Calculated properties

Task: estimate the RPBE//r2SCAN+rVV10 result for the reaction Mg* + Cl* + Htfac(g) → Mg(tfac)* + HCl(g) (tfac = trifluoroacetylacetonate) at a top Mg atom (originally bonded to 5 Cl) on MgCl2 (10-14) (periodic surface cell, 1.56 nm² in area) (remark: not checked against measurements).
Answer: ΔE_rxn for the ligand-uptake step 0.42 eV

Task: estimate the DD-PBE0 on HSE06 geometries result for a Re-for-Si substitution (Re_Si) in quartz (O2Si) in #154 (charge +2, spin 1/2, about C2 symmetry, nucleus: O with 1 Si at 1.73 Å and 1 Re at 1.77 Å, 1.77 Å from the atom with the most spin, mean of 2 alike).
Answer: ¹⁷O A_iso -9.37 MHz, anisotropic ¹⁷O hyperfine coupling constant b (A∥ = a + 2b) -18.8 MHz, ¹⁷O CQ -4.69 MHz and N↑ − N↓ in the atom's Voronoi cell 0.091 electrons

Task: estimate the r2SCAN+rVV10 result for a C atom (bonded to 3 H and O; one of 4 alike) of intact adsorbed Ti(OMe)4 on Si(100)-(2×1) with every dimer capped by one OH and one H, the OH groups aligned on one side of the row (surface coverage 0.85 nm⁻²) (remark: the surface is metastable, as it has a lower form; at best metastable, as a reacted form is lower).
Answer: minimum bond distance r_min(C–H) 1.09 Å, longest C–H bond 1.10 Å, carbon–oxygen bond length 1.40 Å and z − z(top heavy atom of the adsorbate-free surface) 3.8 Å

Task: estimate the HSE06 on r2SCAN geometries result for an O atom (neighbours Ga at 1.89 Å (which has 4 O), Ga at 1.92 Å (5 O), Ga at 2.07 Å (4 O); 2.68 Å from the defect) at an O vacancy with one H 3.3 Å away (charge 0; as H on metal; the missing O was bonded to 3 Ga; the metals nearest to the vacant site are Ga at 1.4 Å, Ga at 1.8 Å, Ga at 2.2 Å, Ga at 3.2 Å and Ga at 3.6 Å) in amorphous In-Ga mixed oxide with a molar In-to-Ga ratio of 1:5 (remark: not checked against measurements; a learned potential made the glass; this form is never the stable one in HSE06).
Answer: isotropic ¹⁷O hyperfine constant a_iso -78.0 MHz, smallest-magnitude ¹⁷O A-tensor principal component -67.0 MHz, oxygen-17 principal hyperfine parameter A of intermediate magnitude -67.0 MHz and ¹⁷O hyperfine principal value (largest in magnitude) -98.0 MHz

Q: What does LDA on r2SCAN+rVV10 geometries give for a short-circuited Pt(111)/wurtzite Al0.67Sc0.33N(0001)/Pt(111) capacitor (8 cation planes thick, ordered alloy with zigzag chains of the rarer cation, fcc Pt strained to fit the film, abrupt single-domain model, with 1 N removed and 1 O added for each outermost cation at its top interface, polarized away from the top interface) (remark: not checked against measurements)?
A: The internal electric field along the film normal (positive along the polarization) is 2.0 MV/cm.

Task: estimate the B2GP-PLYP-D3(BJ)//ωB97X-D3(BJ) result for gaseous GaCl2(NiPr2) (name: dichloro(diisopropylamido)gallium).
Answer: vertical IP 8.43 eV

Task: estimate the optB88-vdW//rev-vdW-DF2 result for the reaction CH3OH* → CH3O* + H* on Mo(321) precovered with 6.3 Br per nm² (1.11 nm² cell) (remark: the same calculation in rev-vdW-DF2 missed its lab check on clean surfaces' barriers).
Answer: ETS − EIS, with the adsorbed reactant as initial state 0.35 eV, reverse reaction barrier with respect to separately adsorbed products 1.71 eV and ΔΔE_TS (covered − clean, each vs. gas phase) 0.28 eV

Task: estimate the PBEsol + non-self-consistent spin-orbit coupling on rescaled r2SCAN geometries result for an unsupported (0001) film with a thickness of 2.94 nm, made of trigonal NTa2 in #164 (18 atomic planes, both surfaces ending in Ta 1.26 Å above the adjacent N plane as cut).
Answer: density of states at the Fermi level 0.465 states/(eV atom)

Q: What does HSE06 on r2SCAN geometries give for an O atom (bonded to 2 Ga and 1 Zn at 1.81 to 2.02 Å) in amorphous In-Ga-Zn oxide (In:Ga:Zn = 3:2:1) (defect-free, quenched sample 4) (remark: such values missed their lab check; a learned potential made the glass)?
A: The nuclear quadrupole coupling constant C_Q of ¹⁷O is 5.55 MHz.

Q: What does ωB97X-D3(BJ) give for the transition state of the gas-phase ligand metathesis of ReF6 with Al(CH3)2Cl yielding ReClF5 and Al(CH3)2F (spin doublet, elementary step 1 of 2)?
A: The distance between the Re and F atoms whose bond is broken in the reaction is 1.94 Å, the rhenium-fluorine bond order from Mayer analysis for the bond that the reaction breaks is 0.64, the distance between the Al and Cl atoms whose bond is broken in the reaction is 2.21 Å, the aluminum-chlorine bond order from Mayer analysis for the bond that the reaction breaks is 0.82, the r(Re–Cl) for the bond made in the reaction is 3.01 Å and the Mayer bond order (MBO) of the Re–Cl bond created during the reaction is 0.34.

Q: What does LAK on r2SCAN geometries give for a Zn atom (bonded to 4 O; 3.87 Å from the defect) at interstitial H (charge -1; as a hydroxyl; nearest metals Ga at 2.4 Å, Zn at 2.4 Å, In at 2.5 Å, In at 2.8 Å and Ga at 3.3 Å) in amorphous phase of InGaZnO4 (3 K/ps quench) (remark: such values missed their lab check; a learned potential made the glass; it may ionize in a larger cell; metals trap two of the electrons, and in HSE06 such forms are almost never as stable as charge +1; includes a lasting rearrangement of the glass; the sign means little, as η is near 1)?
A: The ⁶⁷Zn quadrupole coupling C_Q (eQV_zz/h) is 24.2 MHz.

Task: estimate the result of a mean-field microkinetic model on r2SCAN+rVV10//rev-vdW-DF2 (worse than guessing on published processes) for thermal ALD of Ni on Ni(111) using Ni(acac)2 and N2O (doses: 10 Pa for 2 s then 100 Pa for 10 s, with 5 s purges, acac: acetylacetonate) (remark: this model missed its lab check; the model has no sink for the precursor's carbon, so any that stays limits growth; no growth of Ni, with solid C favoured; that may be false, as this functional puts deposition too far uphill).
Answer: net Ni growth per cycle at 100 °C 0.00 atoms/nm²

Task: estimate the HSE06 on r2SCAN geometries result for an O atom (bonded to 1 In and 2 Ga at 1.81 to 2.14 Å) in amorphous In-Ga mixed oxide with a molar In-to-Ga ratio of 1:2 (pristine structure from quench run 6) (remark: such values missed their lab check; a learned potential made the glass).
Answer: nuclear quadrupole coupling constant C_Q of ¹⁷O 5.37 MHz

Task: estimate the LC-ωPBE-D3(BJ)/SMD//B3LYP-D4 result for Sn–N bond cleavage in Sn(OH)3-NHSn(OH)3 (a cluster model of an oxidized tin nitride surface) by H3PO4 in aqueous solution (extra explicit waters: 3, etchant: 1 M, path: new group binds to the metal first) (remark: this method missed its lab check; rough, as its top isn't a saddle; the metal has fewer neighbors than in many solids, so may react far more easily than its film; the metal may hold too few waters; ωB97M-V's barriers on metals are below measured ones; forms with a further bridge, which can be much lower, were left out).
Answer: ΔG‡(25 °C, largest rise from reactants or any earlier minimum) 71.3 kJ/mol and common logarithm of the transition-state theory (TST) rate per bond per second in 1 molar etchant at 25 °C 0.3

Q: What does HSE06 on r2SCAN+rVV10 geometries give for La-substituted polar orthorhombic HfO2 with La on 6.25% of cation sites and 1.56% of the O sites vacant to compensate it ((111) layer, 0% biaxial strain, one quasi-random Hf30La2O63 structure, lowest polarization-inversion path found with no constraint on the path, 32 formula units) (remark: not checked against measurements; the saddle is unconfirmed)?
A: The ferroelectric switching barrier is 29.5 meV per formula unit.

Q: What does r2SCAN+rVV10 give for DMA/GaP(110), bare surface (coverage 0.80 × 10¹⁴ cm⁻², molecular state)?
A: The min. d(N–Ga), adsorbate N to surface Ga is 2.12 Å, the largest Δr(C–N) upon adsorption is 0.024 Å, the largest Δr(N–H) upon adsorption is 0.012 Å and the largest Δr(C–H) upon adsorption is -0.011 Å.

Q: What does RPBE//rev-vdW-DF2 give for adsorbed TaBr5 on the aluminum-terminated (110) surface of Al3Ta already bearing 7.2 CH3 per square nanometer (slab area 1.4 × 10⁻¹⁴ cm² per cell) (remark: the same calculation in rev-vdW-DF2 missed its lab check on clean surfaces; an adsorbed state may be short-lived; the layer has a lower arrangement that the search missed; it binds differently on the clean surface)?
A: The adsorption energy penalty vs. the clean surface (positive = weaker binding) is 1.43 eV.

Q: What does r2SCAN+rVV10 give for the ligand transfer F* + AlCl(CH3)2 → Cl* + AlF(CH3)2, which hands Cl to the added Zr atom (originally bonded to 6 F) on β-ZrF4(100) slab with one ZrF4 unit added (periodic surface cell, 1.54 nm² in area) (remark: the saddle may be that of another motion)?
A: The Bader charge of the reacting F atom at the transition state is -0.84 e, the Bader charge of the reacting Zr atom at the transition state is 2.75 e, the Bader charge of the reacting Al atom at the transition state is 2.45 e and the Bader charge of the reacting Cl atom at the transition state is -0.65 e.

Q: What does HSE06 hybrid DFT give for an O vacancy with one H 2.3 Å away (charge 0; as H on metal; the missing O was bonded to 1 Ga and 2 Zn; the metals nearest to the vacant site are Ga at 1.7 Å, Zn at 1.8 Å, Zn at 2.2 Å, Zn at 2.6 Å and Ga at 3.2 Å) in amorphous In-Ga-Zn oxide (In:Ga:Zn = 1:3:6) (remark: not checked against measurements; a learned potential made the glass)?
A: The excess energy over the mean of the next higher and next lower charge states (positive means never the ground state) is 0.76 eV.

Q: What does PBE0-D3(BJ)/SMD//B3LYP-D4 give for the wet-etch step in which aqueous H2F3⁻ breaks the Si-O bond of the SiO2 cluster model Si(OSiH3)(OH)2-OH (3 added explicit waters, c(etchant) = 1 mol/L, along the associative path) (remark: this method missed its lab check)?
A: The Gibbs free energy of association of the separated reactants into the reactant complex at 25 °C is 4.9 kJ/mol, the ΔG at 25 °C from the separated reactants to the first transition state (Si–F bond formation with hydrogen transfer) is 53.9 kJ/mol, the Gibbs energy change from the separated reactants to the first intermediate (adduct) at 25 °C is 31.5 kJ/mol, the Gibbs free energy change from the separated reactants to the second intermediate, an adduct, at 25 °C is 24.4 kJ/mol, the Gibbs free energy of TS2 (Si–O bond cleavage) relative to the separated reactants at 25 °C is 28.4 kJ/mol and the Gibbs free energy of the product complex relative to the separated reactants at 25 °C is -3.0 kJ/mol.

Q: What does RPBE//rev-vdW-DF2 give for the reaction Al(N(CH3)2)2(dmap)* → Al(N(CH3)2)(dmap)* + N(CH3)2* on Al-terminated Ni2Al3(10-11) (dmap: 1-dimethylamino-2-propoxide) (remark: the barrier may be far too high, as the path may not begin at the reactant's lowest pose)?
A: The ETS − EIS, with the adsorbed reactant as initial state is 1.21 eV and the transition-state energy referenced to the vapor-phase reactant is 0.13 eV.

Q: What does rev-vdW-DF2 give for an ordered monolayer of the sulfonic acid C18H38O3S (R-SO3H → RSO3* + ½ H2, R = octadecyl) on bare NiAl(110) (remark: this kind of calculation missed its lab check)?
A: The packing density with the lower energy per molecule (3.46 vs. 4.33) is 4.33 molecules/nm².

Task: estimate the r2SCAN meta-GGA result for an O atom (bonded to 1 In, 1 Ga and 2 Zn; 2.50 Å from the defect) at interstitial H (charge -1; as H on metal; nearest metals Ga at 1.7 Å, Zn at 2.2 Å, In at 2.2 Å, Zn at 2.8 Å and In at 3.1 Å) in non-crystalline In–Ga–Zn oxide with [In]:[Ga]:[Zn] = 1:1:2 (remark: not checked against measurements; a learned potential made the glass; usually not the lowest form at this charge; without the cell's charged background, about 0.2 eV higher per unit of positive charge; with the core hole its sign may differ).
Answer: initial-state O 1s core-level binding energy shift relative to the O average in the defect-free film 0.08 eV and initial-state O 1s core-level binding energy shift relative to the same atom in the defect-free structure -0.36 eV

Task: estimate the HISS result for a Si dangling bond (backed by two O and one Si) with added S near the interface of SiO2 on Si(001) (model 2) (0.9 Å into the a-SiO2 from interface 1) (remark: one site in one model; shallow levels aren't counted; a lower structure may be missing; the passivant also bonds to other atoms; includes a wider rearrangement of the stack; its rebonding leaves an atom further out short of a bond).
Answer: stable charge state at the Si VBM 0.00 e and stable charge state with the Fermi level at the conduction band minimum of Si -1 e